Relaxed structures from a DFT study of tBuOH adsorbed on bare monoclinic ZrO2(-111)

They can include metastable forms and reference structures, such as a clean host or a free molecule. Learned potentials proposed many of the starting structures, and made any amorphous part.

A slab (C4H10O73Zr36), relaxed in r2SCAN+rVV10 with the first 36 atoms held:
123
Lattice="11.9703 0 0 -4.9808 11.1149 0 0 0 30" pbc="T T F"
O 8.003 3.232 5
O 2.352 6.937 5
O -3.298 10.642 5
O 10.682 0.442 5.446
O 5.032 4.147 5.446
O -0.619 7.852 5.446
O 4.436 0.532 5.537
O -1.214 4.237 5.537
O 5.106 7.942 5.537
O 8.232 0.659 5.926
Zr 9.528 2.347 5.899
O 2.582 4.364 5.926
Zr 3.877 6.052 5.899
O -3.069 8.069 5.926
Zr -1.773 9.757 5.899
O 1.8 2.027 6.142
O 8.12 5.732 6.142
O 2.47 9.437 6.142
Zr 3.832 2.599 6.155
Zr -1.819 6.304 6.155
Zr 4.501 10.009 6.155
Zr 6.307 0.128 6.431
Zr 0.589 0.353 6.428
Zr 0.657 3.833 6.431
Zr 6.909 4.058 6.428
Zr 6.976 7.538 6.431
Zr 1.258 7.763 6.428
O 5.876 2.143 6.948
O 0.226 5.848 6.948
O 6.546 9.553 6.948
O -0.562 2.257 7.149
O 5.758 5.962 7.149
O 0.108 9.667 7.149
O 8.593 3.098 7.498
O 2.943 6.803 7.498
O -2.708 10.508 7.498
O 3.769 2.949 8.141
O -1.885 6.64 8.134
O 4.439 10.345 8.144
O 6.691 0.206 8.514
O 1.039 3.907 8.513
O 7.355 7.626 8.506
O 0.246 0.301 8.734
O 6.562 4.003 8.736
O 0.913 7.713 8.729
Zr 5.537 2.068 9.048
Zr -0.098 5.771 9.057
Zr 6.205 9.472 9.052
O 4.258 0.471 9.233
O 4.92 7.88 9.242
Zr -0.28 2.278 9.292
O -1.384 4.172 9.273
Zr 6.049 5.991 9.285
Zr 0.391 9.692 9.291
Zr 8.615 3.597 9.513
Zr 2.957 7.292 9.531
Zr -2.684 11.014 9.509
O 9.72 1.712 9.558
O 4.1 5.423 9.598
O -1.577 9.148 9.568
Zr -2.854 7.542 9.748
Zr 8.446 0.116 9.764
Zr 2.795 3.845 9.77
O 1.782 1.893 10.089
O 8.11 5.589 10.066
O 2.446 9.284 10.088
O 7.293 1.97 10.302
O 1.66 5.682 10.288
O -4.007 9.389 10.302
O -1.074 6.744 10.617
O 4.569 2.953 10.665
O 5.254 10.382 10.676
O -0.319 2.587 11.34
O 6.093 6.495 11.303
O 0.388 10.123 11.335
O 8.898 3.624 11.656
O 3.204 7.323 11.7
O -2.42 11.054 11.656
O 8.103 0.025 11.864
O 2.449 3.736 11.871
O -3.176 7.448 11.859
Zr 1.446 1.802 12.361
Zr 7.676 2.04 12.383
Zr 7.749 5.536 12.387
Zr 2.091 9.211 12.398
Zr -3.615 9.471 12.388
O -0.009 5.162 12.479
Zr 2.027 5.734 12.478
Zr 4.518 3.285 12.644
Zr -1.143 6.959 12.609
O 6.559 3.848 12.692
Zr 5.182 10.698 12.662
O 0.245 0.161 12.806
O 0.88 7.513 12.807
O 6.424 8.936 12.843
O 5.753 1.506 12.868
Zr -1.226 3.541 12.853
Zr 5.137 7.24 12.882
Zr -0.527 10.928 12.924
O 4.043 5.334 13.159
O 9.54 1.642 13.291
O -1.762 9.085 13.285
O 3.3 1.728 13.373
O -2.338 5.438 13.388
O 3.982 9.151 13.365
O 0.392 2.803 13.83
O 6.67 6.38 13.809
O 1.007 10.063 13.825
H 1.124 4.038 14.377
O 1.619 4.93 14.532
H 3.456 6.664 15.409
H 4.121 4.327 15.479
H 2.936 3.034 15.816
H 1.805 7.178 15.822
C 2.125 5.037 15.889
C 3.26 4.04 16.089
C 2.6 6.47 16.061
H 0.591 3.715 16.641
H 0.139 5.431 16.642
C 0.957 4.729 16.817
H 3.578 4.031 17.134
H 2.924 6.642 17.088
H 1.266 4.808 17.86

A slab (C4H10O73Zr36), relaxed in r2SCAN+rVV10 with the first 36 atoms held:
123
Lattice="11.9703 0 0 -4.9808 11.1149 0 0 0 30" pbc="T T F"
O 8.003 3.232 5
O 2.352 6.937 5
O -3.298 10.642 5
O 10.682 0.442 5.446
O 5.032 4.147 5.446
O -0.619 7.852 5.446
O 4.436 0.532 5.537
O -1.214 4.237 5.537
O 5.106 7.942 5.537
O 8.232 0.659 5.926
Zr 9.528 2.347 5.899
O 2.582 4.364 5.926
Zr 3.877 6.052 5.899
O -3.069 8.069 5.926
Zr -1.773 9.757 5.899
O 1.8 2.027 6.142
O 8.12 5.732 6.142
O 2.47 9.437 6.142
Zr 3.832 2.599 6.155
Zr -1.819 6.304 6.155
Zr 4.501 10.009 6.155
Zr 6.307 0.128 6.431
Zr 0.589 0.353 6.428
Zr 0.657 3.833 6.431
Zr 6.909 4.058 6.428
Zr 6.976 7.538 6.431
Zr 1.258 7.763 6.428
O 5.876 2.143 6.948
O 0.226 5.848 6.948
O 6.546 9.553 6.948
O -0.562 2.257 7.149
O 5.758 5.962 7.149
O 0.108 9.667 7.149
O 8.593 3.098 7.498
O 2.943 6.803 7.498
O -2.708 10.508 7.498
O 3.769 2.949 8.141
O -1.885 6.64 8.134
O 4.439 10.345 8.143
O 6.691 0.206 8.514
O 1.039 3.906 8.513
O 7.356 7.627 8.507
O 0.246 0.3 8.735
O 6.562 4.003 8.736
O 0.913 7.713 8.729
Zr 5.537 2.068 9.049
Zr -0.1 5.771 9.057
Zr 6.206 9.471 9.052
O 4.258 0.471 9.233
O 4.92 7.88 9.239
Zr -0.279 2.277 9.292
O -1.384 4.172 9.272
Zr 6.048 5.992 9.286
Zr 0.391 9.692 9.29
Zr 8.615 3.597 9.512
Zr 2.958 7.293 9.529
Zr -2.684 11.014 9.511
O 9.721 1.711 9.559
O 4.099 5.423 9.599
O -1.577 9.148 9.568
Zr -2.854 7.543 9.75
Zr 8.447 0.116 9.763
Zr 2.795 3.842 9.769
O 1.783 1.892 10.09
O 8.11 5.589 10.066
O 2.446 9.284 10.087
O 7.293 1.968 10.301
O 1.659 5.681 10.287
O -4.007 9.389 10.304
O -1.073 6.743 10.619
O 4.567 2.952 10.665
O 5.254 10.38 10.676
O -0.315 2.593 11.338
O 6.094 6.5 11.303
O 0.388 10.123 11.335
O 8.897 3.622 11.652
O 3.206 7.324 11.696
O -2.418 11.053 11.66
O 8.103 0.023 11.864
O 2.446 3.735 11.873
O -3.175 7.448 11.86
Zr 1.445 1.804 12.369
Zr 7.676 2.039 12.382
Zr 7.748 5.535 12.384
Zr 2.093 9.211 12.393
Zr -3.615 9.47 12.391
O -0.011 5.168 12.492
Zr 2.031 5.734 12.467
Zr 4.518 3.288 12.645
Zr -1.145 6.958 12.614
O 6.561 3.846 12.688
Zr 5.182 10.696 12.662
O 0.244 0.162 12.804
Zr -1.228 3.541 12.848
O 0.887 7.509 12.809
O 6.425 8.937 12.848
O 5.755 1.503 12.871
Zr 5.137 7.234 12.888
Zr -0.525 10.929 12.925
O 4.056 5.333 13.146
O 9.539 1.641 13.289
O -1.76 9.082 13.289
O 3.301 1.732 13.376
O -2.344 5.436 13.386
O 3.98 9.149 13.367
O 0.381 2.803 13.832
O 6.675 6.379 13.809
O 1.008 10.057 13.826
H 1.147 4.034 14.392
O 1.723 4.873 14.524
H 0.148 6.948 15.3
H 2.568 7.279 15.285
H -0.582 5.382 15.759
C 1.588 5.434 15.855
H 3.672 5.998 15.853
C 0.218 6.093 15.98
C 2.697 6.463 16.005
H 0.978 3.532 16.677
H 2.724 3.819 16.719
C 1.748 4.289 16.843
H 0.064 6.47 16.992
H 2.666 6.907 17
H 1.661 4.654 17.867

A slab (C4H10O73Zr36), relaxed in r2SCAN+rVV10 with the first 36 atoms held:
123
Lattice="11.9703 0 0 -4.9808 11.1149 0 0 0 30" pbc="T T F"
O 8.003 3.232 5
O 2.352 6.937 5
O -3.298 10.642 5
O 10.682 0.442 5.446
O 5.032 4.147 5.446
O -0.619 7.852 5.446
O 4.436 0.532 5.537
O -1.214 4.237 5.537
O 5.106 7.942 5.537
O 8.232 0.659 5.926
Zr 9.528 2.347 5.899
O 2.582 4.364 5.926
Zr 3.877 6.052 5.899
O -3.069 8.069 5.926
Zr -1.773 9.757 5.899
O 1.8 2.027 6.142
O 8.12 5.732 6.142
O 2.47 9.437 6.142
Zr 3.832 2.599 6.155
Zr -1.819 6.304 6.155
Zr 4.501 10.009 6.155
Zr 6.307 0.128 6.431
Zr 0.589 0.353 6.428
Zr 0.657 3.833 6.431
Zr 6.909 4.058 6.428
Zr 6.976 7.538 6.431
Zr 1.258 7.763 6.428
O 5.876 2.143 6.948
O 0.226 5.848 6.948
O 6.546 9.553 6.948
O -0.562 2.257 7.149
O 5.758 5.962 7.149
O 0.108 9.667 7.149
O 8.593 3.098 7.498
O 2.943 6.803 7.498
O -2.708 10.508 7.498
O 3.789 2.98 8.13
O -1.887 6.682 8.146
O 4.445 10.362 8.137
O 6.691 0.212 8.505
O 1.042 3.919 8.508
O 7.381 7.625 8.522
O 6.582 4.031 8.749
O 0.911 7.721 8.734
O 0.238 0.291 8.751
Zr 5.542 2.071 9.043
Zr -0.127 5.785 9.06
Zr 6.223 9.466 9.052
O 4.243 0.486 9.178
O -1.406 4.165 9.171
O 4.917 7.884 9.171
Zr -0.279 2.291 9.279
Zr 6.057 6.018 9.295
Zr 0.386 9.707 9.289
Zr 8.624 3.616 9.518
Zr 2.968 7.324 9.509
Zr -2.685 11.017 9.515
O 9.737 1.711 9.601
O 4.112 5.436 9.63
O -1.559 9.144 9.613
Zr 8.446 0.122 9.742
Zr 2.8 3.844 9.73
Zr -2.799 7.527 9.834
O 1.787 1.902 10.046
O 8.11 5.624 10.148
O 2.424 9.306 10.084
O 7.281 1.969 10.285
O 1.663 5.692 10.275
O -4.01 9.368 10.335
O 4.564 2.934 10.666
O -1.103 6.59 10.662
O 5.195 10.312 10.671
O -0.243 2.814 11.293
O 6.107 6.617 11.31
O 0.387 10.266 11.308
O 8.915 3.576 11.611
O 3.286 7.352 11.639
O -2.392 11.078 11.644
O 2.469 3.78 11.832
O 8.087 0.065 11.857
O -3.019 7.571 12.061
Zr 1.445 1.865 12.342
Zr 2.058 5.781 12.342
Zr 7.677 2.079 12.351
Zr 7.758 5.574 12.403
Zr 2.039 9.259 12.363
Zr -3.711 9.566 12.417
O 0.151 0.217 12.528
O 0.899 7.545 12.542
Zr 4.511 3.37 12.632
O 6.55 3.923 12.592
Zr 5.117 10.721 12.642
Zr -1.067 6.789 12.827
Zr -1.215 3.449 12.912
O 0.155 5.147 12.902
Zr 5.117 7.289 12.902
Zr -0.528 11.113 12.903
O 5.773 1.616 12.964
O 6.39 9.003 12.965
O 9.533 1.647 13.289
O 3.313 1.841 13.339
O 3.921 5.391 13.258
O 9.605 5.242 13.358
O 3.919 9.169 13.357
O 0.342 2.599 13.803
O 6.646 6.391 13.81
O -2.079 9.786 13.771
O 0.912 10.065 13.792
H -1.746 9.035 14.337
O -1.091 7.569 14.664
H 1.149 6.288 15.384
H 1.388 8.061 15.432
C 0.921 7.21 15.93
C -0.591 7.414 15.996
H -1.021 5.298 16.052
H -0.422 9.54 16.307
C -1.277 6.201 16.612
H -2.361 6.325 16.583
C -0.916 8.684 16.773
H -1.994 8.857 16.785
H 1.341 7.111 16.932
H -0.963 6.062 17.649
H -0.57 8.606 17.805

A slab (C4H10O73Zr36), relaxed in r2SCAN+rVV10 with the first 36 atoms held:
123
Lattice="11.9703 0 0 -4.9808 11.1149 0 0 0 30" pbc="T T F"
O 8.003 3.232 5
O 2.352 6.937 5
O -3.298 10.642 5
O 10.682 0.442 5.446
O 5.032 4.147 5.446
O -0.619 7.852 5.446
O 4.436 0.532 5.537
O -1.214 4.237 5.537
O 5.106 7.942 5.537
O 8.232 0.659 5.926
Zr 9.528 2.347 5.899
O 2.582 4.364 5.926
Zr 3.877 6.052 5.899
O -3.069 8.069 5.926
Zr -1.773 9.757 5.899
O 1.8 2.027 6.142
O 8.12 5.732 6.142
O 2.47 9.437 6.142
Zr 3.832 2.599 6.155
Zr -1.819 6.304 6.155
Zr 4.501 10.009 6.155
Zr 6.307 0.128 6.431
Zr 0.589 0.353 6.428
Zr 0.657 3.833 6.431
Zr 6.909 4.058 6.428
Zr 6.976 7.538 6.431
Zr 1.258 7.763 6.428
O 5.876 2.143 6.948
O 0.226 5.848 6.948
O 6.546 9.553 6.948
O -0.562 2.257 7.149
O 5.758 5.962 7.149
O 0.108 9.667 7.149
O 8.593 3.098 7.498
O 2.943 6.803 7.498
O -2.708 10.508 7.498
O 3.776 2.973 8.139
O -1.873 6.665 8.139
O 4.452 10.379 8.135
O 6.691 0.217 8.509
O 1.049 3.921 8.513
O 7.367 7.628 8.508
O 0.244 0.305 8.741
O 6.561 4.013 8.737
O 0.908 7.713 8.738
Zr -0.105 5.77 9.048
Zr 6.214 9.478 9.049
Zr 5.528 2.08 9.065
O 4.244 0.469 9.183
O -1.401 4.179 9.189
O 4.913 7.888 9.166
Zr -0.271 2.297 9.289
Zr 6.039 6 9.286
Zr 0.392 9.707 9.282
Zr 8.62 3.608 9.512
Zr 2.967 7.324 9.508
Zr -2.682 11.022 9.519
O 9.752 1.723 9.617
O 4.099 5.438 9.636
O -1.56 9.132 9.614
Zr 8.45 0.129 9.746
Zr 2.82 3.822 9.784
Zr -2.849 7.541 9.754
O 1.78 1.895 10.078
O 8.097 5.599 10.07
O 2.443 9.314 10.055
O 7.312 1.976 10.276
O 1.65 5.683 10.297
O -4.005 9.388 10.3
O 4.535 2.906 10.68
O -1.093 6.636 10.674
O 5.229 10.331 10.675
O -0.23 2.84 11.306
O 6.105 6.618 11.287
O 0.423 10.242 11.302
O 3.246 7.394 11.638
O 8.938 3.656 11.656
O -2.394 11.056 11.656
O 8.11 0.064 11.849
O 2.477 3.767 11.902
O -3.187 7.465 11.864
Zr 7.683 2.078 12.347
Zr 7.755 5.541 12.327
Zr 1.445 1.849 12.377
O 6.527 3.891 12.376
Zr 2.018 5.802 12.362
Zr 2.1 9.274 12.365
Zr -3.619 9.479 12.378
O 0.218 0.175 12.624
O 0.877 7.602 12.637
Zr 4.511 3.317 12.742
Zr -1.152 7.011 12.655
Zr 5.184 10.726 12.65
O 5.775 1.559 12.906
Zr -1.177 3.559 12.904
O 0.101 5.262 12.923
Zr 5.106 7.281 12.871
Zr -0.519 10.978 12.899
O 6.454 8.946 12.972
O 9.575 1.657 13.245
O 3.872 5.471 13.23
O -1.748 9.082 13.274
O 3.311 1.727 13.376
O -2.368 5.463 13.371
O 3.978 9.177 13.353
O 0.337 2.655 13.808
O 6.551 6.216 13.814
O 1.006 10.091 13.806
H 5.72 4.801 14.595
O 5.29 3.933 14.829
H 7.324 2.041 14.931
H 7.917 3.742 15.085
H 5.126 1.412 15.646
C 7.38 2.924 15.575
C 5.976 3.362 15.978
C 5.145 2.175 16.425
H 7.962 2.625 16.449
H 4.122 2.486 16.64
H 6.598 5.311 16.672
C 6.033 4.451 17.04
H 5.578 1.733 17.323
H 5.025 4.778 17.294
H 6.52 4.078 17.942
